Simulation summary

PBEsol gives Ge2Sb2S2Te3 (Cm) an average volume per atom of 27.6 Å3/atom.

EAM (force field) gives AlFe3Co2Ni2 (I4mm) a G_Hill of 57.13 GPa, an aggregate Young's modulus Y (VRH) of 151.4 GPa, a Γ-point frequency of the computational cell's topmost phonon branch of 335.2 cm^-1, an alloy formation enthalpy from the P4/mmm parent compounds Fe2CoNi and Al2CoNi of -70.41 meV atom⁻¹, a ν_H of 0.325 and a polycrystalline longitudinal sound velocity of 5.410 km/s.

PBEsol predicts that the (110) face of zinc germanate (Zn2GeO4) (I-42d) (5.0 Å film) has a CBM depth below vacuum of 5.45 eV.

PBEsol predicts that the (001) face of α-cristobalite germania (11.0 Å film) (remark: doubtful: it includes the strain energy of another functional's geometry) has a γ_surf of 1.53 J m⁻².

PET-OMAD-S (machine-learned potential) gives the V(S) (q = 0) defect (site 3 of 4) in MgZn3S4 (P3m1) (under +1% of biaxial strain in the (0001) plane, 32-atom cell, from the pure elements) an E_form of 3.84 eV.

HSE06 gives β-Si3N4 (P63/m) a calculated smallest direct gap of 5.928 eV. Experiment gives Si3N4 (γ, spinel, Fd-3m) a band gap of 5.05 eV (direct).

PBE predicts that the (010) face of M'-yttrium tantalate (16.3 Å film) has an E_vac − E_VBM of 7.47 eV.

PBE gives In3Ga2AlN6 (Cm) a calculated max. energy gap near E_F of 0.573 eV and a calculated HOMO-LUMO energy gap ΔE_HL of 0.573 eV.